First-principles data

When S on Si's site at the double Shockley stacking fault (6,2) on (0001) in SiC in P63mc (4H polytype, Zhdanov numbers counted towards the Si face, charge 0) is calculated with r2SCAN (VASP), the Q_Bader(S), site nearest the fault plane is 0.1 e, the d_min(S–C) at the site closest to the fault plane is 1.800 Å, the off-center displacement of S at the site closest to the fault plane is 0.52 Å, the sulfur Bader net charge away from the fault (bulk-like site) is 0.3 e, the smallest sulfur–carbon separation well away from the fault is 1.804 Å and the distance of the S atom from its ideal site in the bulk-like region far from the fault is 0.25 Å.

We ran r2SCAN+rVV10//rev-vdW-DF2 on an adlayer of SiCl on Ni(111) (0.85 nm² cell) (remark: not checked against measurements; a forced packing, past saturation; lies above a mixture of thinner and denser layers in rev-vdW-DF2) and found that its adlayer formation energy per adsorbate at 11.8 nm⁻², from SiH4(g), HCl(g) and H2(g) is -1.36 eV.

When a F interstitial defect (F_i) in Ru (lowest-energy structure on the migration pathway) is calculated with r²SCAN (remark: the same calculation in PBEsol missed its lab check), the relaxation volume is 13.5 Å3.

When the gas-phase ion-pair formation e⁻ + MgCp(SH) → MgCp⁺ + SH⁻ + e⁻ is calculated with ωB97M-V//ωB97X-D3(BJ) (remark: not checked against measurements), the minimum energy thermochemically required for the reaction at 0 K is 7.90 eV.

We ran r2SCAN ΔSCF on r2SCAN+rVV10 geometries on an O atom (bonded to Ti of the surface) of the adsorbed product of the step RuO4 → RuO3* + O* on pristine TiN (100) facet (adsorbed at a surface density of 0.86 × 10¹⁴ per cm²) (remark: its lab check passed, but had no case like this; may be in another magnetic state; the product may have lower forms) and found that its binding energy of the O 1s photoemission line (zero at the Fermi level, calibrated using one measured line) is 528.58 eV.

We ran transition-state theory on r2SCAN+rVV10 on HfCl4 adsorbed on a full inhibitor layer of butanoic acid (bound by nPrCOOH → C4H7O* + O* + ½ H2; 4.0 per nm²), less one molecule per cell, on clean tungsten (110) surface (1.48 nm² periodic slab, gas held at 10 Pa) (remark: not checked against measurements; with estimated vibrations) and found that its log10(θ) at adsorption-desorption equilibrium for the intact molecule, 250 °C, reactions ignored is 0.0.

We ran r2SCAN+rVV10 on SiMe4 adsorbed on Si0.5Ge0.5(100)-(2×1), with one Cl on each dimer atom (undissociated, 0.82 molecules/nm²) (remark: one random arrangement of the alloy) and found that its Bader charge on the adsorbate (net, positive for electron loss) is 0.01 e and its VL shift upon adsorption is -0.01 eV.

We ran r2SCAN+rVV10 on a C atom (bonded to 3 H and Al; one of 2 alike) of intact adsorbed AlMe2(OiPr) on TMS-functionalized α-cristobalite SiO2(101) with 2.4 O-TMS and 2.4 OH per nm² (adsorbed at a surface density of 0.61 × 10¹⁴ per cm²) (remark: one of several forms of this termination) and found that its carbon–hydrogen bond length is 1.09 Å, its carbon–aluminum bond length is 1.95 Å and its height h above the top non-H atom of the adsorbate-free slab is -2.2 Å.

When polar orthorhombic (Pca21) ZrO2 with Gd on 6.25% of the cation sites and Ta on 6.25% of the cation sites (stress-free, one quasi-random Zr28Gd2Ta2O64 cell, single domain, axis 1 the long one and 3 along the polarization as counted from fluorite) is calculated with PBEsol (remark: not checked against measurements), the piezoelectric stress constant e33 is -1.62 C/m2, the piezoelectric stress constant e31 is -1.66 C/m2, the piezoelectric stress constant e32 is -1.77 C/m2, the piezoelectric stress constant e15 is -0.25 C/m2 and the piezoelectric stress constant e24 is 0.82 C/m2.

We ran transition-state theory on HSE06-D3(BJ)//r2SCAN+rVV10 on the reaction [C6H5N]H* + Hf(NEtMe)4 → [C6H5N]Hf(NEtMe)3* + HNEtMe (Hf(NEtMe)4 = tetrakis(ethylmethylamido)hafnium) at a full inhibitor layer of aniline (bound by aniline + OH* → C6H6N* + H2O; 4.2 per nm²), less one molecule per cell, on a-HfO2 (6.7 OH/nm²) (1.19 nm² periodic slab, gas held at 10 Pa) (remark: not checked against measurements; crowded by its periodic images; one patch of a glass that a learned potential made; with estimated vibrations) and found that its Arrhenius activation energy at 250 °C, relative to the adsorbed state is 1.09 eV and its log10 of the first-order rate constant for reaction of the adsorbed species, in s⁻¹, at 250 °C is 2.5.

We ran r2SCAN with HSE06 band edges on an O interstitial defect (O_i) in alpha-AlF3 in No. 167 (remark: a lower state may be missing) and found that its most positive thermodynamically stable charge state is 1 e.

When an adsorbed Ru 2-mer on O-modified Mo(110) (2×1 adlayer, θ = 1/2, threefold-coordinated sites) (lowest-energy configuration found, surface reaction allowed) is calculated with r2SCAN+rVV10 (remark: this method missed its lab check; may include a change of the surface itself; it reacts with the surface, and a lower structure may well be missing), the binding energy per atom relative to isolated adatoms (positive = bound) is 0.63 eV, the E_form per atom (vs. bulk metal) is 1.35 eV and the cluster binding energy per atom with respect to atoms in vacuum (> 0 if bound) is 5.32 eV.